Simulation summary

- Ca3La2Rh2 in C2/m, No. 12: r²SCAN La–Rh nearest-neighbor distance 2.67 angstrom, Ca–Rh nearest-neighbor distance 3.11 angstrom
- K3BiNp2Se6 in C2/m, No. 12: r2SCAN+rVV10 Np–Se nearest-neighbor distance 2.95 angstrom, Bi–Se nearest-neighbor distance 2.96 angstrom, K–Se nearest-neighbor distance 3.28 angstrom
- Au2RuBr6 in C2/c, No. 15: r2SCAN+rVV10 Ru–Br nearest-neighbor distance 2.41 angstrom, Au–Br nearest-neighbor distance 2.44 angstrom
- ordered Sn0.2Ge0.8Te in Immm, No. 71: r2SCAN+rVV10 Ge–Te nearest-neighbor distance 2.94 angstrom, Sn–Te nearest-neighbor distance 3.01 angstrom